First-principles data

With r²SCAN, we obtain for the neutral nitrogen vacancy (VN) (site 1 of 4) in AlScY6N8 [P2/m] (32-atom host supercell, chemical potentials taken from the elemental phases) an energy of formation of 3.20 eV.

Calculations on BiAu3Mg4 [R-3m] with r²SCAN yield a D(E) averaged from about 0.4 eV below to about 0.4 eV above E_F of 0.262 states/eV per atom.

Calculations on Pt4Cu5 [I4/mmm] with HISS yield a computed VBM–CBM gap of 0.00 eV.

Calculations on the (10-10) facet of Zn4Au3Rh2 [P-3m1] (11.1 Å thick) with HSE06 (remark: doubtful: it includes the strain energy of another functional's geometry) yield a surface energy σ of 1.53 J m⁻².

Calculations on Cd5SSe4 [Cm] with PBEsol yield a computed VBM–CBM gap of 0.49 eV.

Calculations on the (1 0 0) facet of CuY3O [Cmcm] (7.1 Å thick) with HSE06 yield a work function φ of 2.72 eV.

With HSE06, we obtain for the (1 0 0) facet of TaHfVO6 [P4_2nm] (4.7 Å thick) a largest local magnetic moment (spin contribution) of 1.555 μB.

With r²SCAN, we obtain for arsenic replacing selenium (AsSe) (5-fold site) in Ba2Se3 [I4_1md] (site fraction 1/18) a cell parameter a of 6.218 Å, a c lattice constant of 16.90 Å, an average distance from the impurity site to its closest neighbour of 2.384 Å and a change in average atomic volume of 0.407 %.